Computed values

[ωB97M(2) with measured sublimation enthalpies] the reaction Ru(PhEt)(chd)(g) + 5 CH3CH2OH(g) → Ru(s) + 5 CH3CHO(g) + 7 C2H4(g), PhEt: ethylbenzene, chd: 1,3-cyclohexadiene (remark: the same calculation in ωB97M-V missed its lab check): reaction enthalpy at 298 K = 6.04 eV
[ωB97M(2) with measured sublimation enthalpies] reaction Rh(Me-amd)(CO)2(g) → Rh(s) + CH3NC(CH3)NCH2(g) + 2 CO(g) + 1/2 H2(g), Me-amd: N,N'-dimethylacetamidinate (remark: the same calculation in ωB97M-V missed its lab check): reaction enthalpy at 298 K = 1.81 eV
[ωB97M(2) with measured sublimation enthalpies and rev-vdW-DF2's formation energy of the solid] reaction Co(Me-amd)2(g) + Al(C2H5)3(g) → CoAl(s) + 2 CH3CN(g) + 4 C2H4(g) + 2 HCN(g) + 9/2 H2(g), Me-amd: N,N'-dimethylacetamidinate (remark: the same calculation in ωB97M-V missed its lab check): reaction enthalpy at 298 K = 4.87 eV
[ωB97M(2) with measured sublimation enthalpies] the reaction 4 Zn(C2H5)2(g) + MoCl4(g) → Mo(s) + 4 Zn(C2H5)Cl(g) + 4 C2H4(g) + 2 H2(g) (remark: the same calculation in ωB97M-V missed its lab check): reaction enthalpy at 298 K = -1.25 eV
[ωB97M-V with measured sublimation enthalpies and rev-vdW-DF2's formation energy of the solid] reaction Ti(CH3CH(CH3)O)4(g) + 2 Al(N(CH3)2)3(g) → TiAl2(s) + 4 CH3CHCH2(g) + 2 CH3NCH2(g) + 4 HCN(g) + 4 CO(g) + 13 H2(g) (remark: this method missed its lab check): reaction enthalpy at 298 K = 21.41 eV
[ωB97M-V with measured sublimation enthalpies and rev-vdW-DF2's formation energy of the solid] reaction TiF4(g) + 5/2 [AlI3]2(g) + 13/2 H2(g) → Al3Ti(s) + 2 AlF2I(g) + 13 HI(g) (remark: this method missed its lab check): reaction enthalpy at 298 K = 12.96 eV
[ωB97M-V with measured sublimation enthalpies] reaction Ir(MeCp)(chd)(g) + 9/2 CH3CH2OH(g) → Ir(s) + 9/2 CH3CHO(g) + 6 C2H4(g), chd: 1,3-cyclohexadiene (remark: this method missed its lab check): reaction enthalpy at 298 K = 4.28 eV
[ωB97M-V with measured sublimation enthalpies and rev-vdW-DF2's formation energy of the solid] reaction Ru(C6H6)(chd)(g) + 3 [AlH(CH3)2]2(g) → RuAl6(s) + 2 C6H6(g) + 1/2 H2(g) + 5 CH3(g) + 7 CH4(g), chd: 1,3-cyclohexadiene (remark: this method missed its lab check): reaction enthalpy at 298 K = 3.29 eV
[ωB97M(2) with measured sublimation enthalpies and rev-vdW-DF2's formation energy of the solid] reaction 1/2 [CoCl2]2(g) + 3 Si2Cl6(g) → CoSi(s) + 5 SiCl4(g) (remark: the same calculation in ωB97M-V missed its lab check): reaction enthalpy at 298 K = -3.51 eV
[CCSD(T) with measured sublimation enthalpies and rev-vdW-DF2's formation energy of the solid] the reaction MoI4(g) + 6 SiH3Cl(g) → MoSi2(s) + SiI4(g) + 3 SiCl2(g) + 9 H2(g): reaction enthalpy at 298 K = -0.07 eV
[ωB97M(2) with measured sublimation enthalpies and rev-vdW-DF2's formation energy of the solid] reaction Co(Me-amd)2(g) + 2/3 Si3H8(g) → CoSi2(s) + HMe-amd(g) + CH3NCNCH3(g) + 1/2 C2H4(g) + 8/3 H2(g), HMe-amd: N,N'-dimethylacetamidine, Me-amd: N,N'-dimethylacetamidinate (remark: the same calculation in ωB97M-V missed its lab check): reaction enthalpy at 298 K = -1.26 eV
[ωB97M-V with measured sublimation enthalpies and rev-vdW-DF2's formation energy of the solid] reaction Ni(acac)2(g) + 2 SiH4(g) → NiSi2(s) + 3 C2H2(g) + 4 CO(g) + 8 H2(g), acac: acetylacetonate (remark: this method missed its lab check): reaction enthalpy at 298 K = 9.15 eV